Simulation summary

C2 Nd1 Ni1 in #38; r2SCAN; neodymium 5d occupation number per atom 2.1; Nd 5d-band center vs. E<sub>F</sub> (occupied states) -3.58 eV; nickel 3d occupation number per atom 8.7; Ni 3d-band center vs. E<sub>F</sub> (occupied states) -2.65 eV; carbon 2p occupation number per atom 3.2; C 2p-band center vs. E<sub>F</sub> (occupied states) -5.37 eV
C<sub>34</sub>H<sub>32</sub>N<sub>2</sub>O<sub>4</sub> in #2; r²SCAN+rVV10; carbon 2p occupation number per atom 2.7; C 2p-band center vs. VBM (occupied states) -5.38 eV; hydrogen 1s occupation number per atom 0.6; H 1s-band center vs. VBM (occupied states) -6.50 eV; oxygen 2p occupation number per atom 4.7; O 2p-band center vs. VBM (occupied states) -3.85 eV
ZrRuAu2 in P4/mmm; r2SCAN; zirconium 4d occupation number per atom 3.0; Zr 4d-band center vs. E<sub>F</sub> (occupied states) -3.48 eV; ruthenium 4d occupation number per atom 7.6; Ru 4d-band center vs. E<sub>F</sub> (occupied states) -2.25 eV; gold 5d occupation number per atom 9.6; Au 5d-band center vs. E<sub>F</sub> (occupied states) -5.61 eV
Li2 Np3 Se6 Tl1 in #12; r²SCAN+rVV10; thallium 6s occupation number per atom 1.9; Tl 6s-band center vs. VBM (occupied states) -4.60 eV; thallium 6p occupation number per atom 1.1; neptunium 6d occupation number per atom 1.9; neptunium 5f occupation number per atom 4.2; Np 5f-band center vs. VBM (occupied states) -0.80 eV
Ca8 In1 Mg2 in #44; r2SCAN; indium 5s occupation number per atom 1.7; In 5s-band center vs. E<sub>F</sub> (occupied states) -5.17 eV; indium 5p occupation number per atom 4.0; In 5p-band center vs. E<sub>F</sub> (occupied states) -1.13 eV
Ga3 Pd12 Sb1 in #123; r2SCAN; antimony 5s occupation number per atom 1.6; Sb 5s-band center vs. E<sub>F</sub> (occupied states) -9.73 eV; antimony 5p occupation number per atom 3.0; Sb 5p-band center vs. E<sub>F</sub> (occupied states) -4.90 eV
Bi5 Se1 Sr8 in #82; r²SCAN+rVV10; bismuth 6s occupation number per atom 1.8; Bi 6s-band center vs. E<sub>F</sub> (occupied states) -9.68 eV; bismuth 6p occupation number per atom 4.8; Bi 6p-band center vs. E<sub>F</sub> (occupied states) -1.06 eV; selenium 4p occupation number per atom 5.4; Se 4p-band center vs. E<sub>F</sub> (occupied states) -2.72 eV
Bi1 F5 Ge1 in #1; r2SCAN; germanium 4p occupation number per atom 1.0; Ge 4p-band center vs. VBM (occupied states) -2.95 eV; fluorine 2p occupation number per atom 5.6; F 2p-band center vs. VBM (occupied states) -3.53 eV
Ti<sub>2</sub>GeC MAX phase; r2SCAN; titanium 3d occupation number per atom 2.9; Ti 3d-band center vs. E<sub>F</sub> (occupied states) -2.69 eV; germanium 4s occupation number per atom 1.5; Ge 4s-band center vs. E<sub>F</sub> (occupied states) -8.76 eV; germanium 4p occupation number per atom 2.9; Ge 4p-band center vs. E<sub>F</sub> (occupied states) -3.23 eV
CuAgGa in C2/m; r2SCAN; copper 3d occupation number per atom 9.7; Cu 3d-band center vs. E<sub>F</sub> (occupied states) -3.42 eV; silver 4d occupation number per atom 9.8; Ag 4d-band center vs. E<sub>F</sub> (occupied states) -5.19 eV; gallium 4s occupation number per atom 1.3; Ga 4s-band center vs. E<sub>F</sub> (occupied states) -6.56 eV
Mo1 Rh2 in #62; r2SCAN; molybdenum 4d occupation number per atom 5.1; Mo 4d-band center vs. E<sub>F</sub> (occupied states) -3.03 eV; rhodium 4d occupation number per atom 8.2; Rh 4d-band center vs. E<sub>F</sub> (occupied states) -3.29 eV
P1 Pt1 S1 in #60; r²SCAN+rVV10; platinum 5d occupation number per atom 8.8; Pt 5d-band center vs. VBM (occupied states) -3.05 eV; phosphorus 3p occupation number per atom 3.3; P 3p-band center vs. VBM (occupied states) -4.91 eV; sulfur 3p occupation number per atom 4.4; S 3p-band center vs. VBM (occupied states) -3.98 eV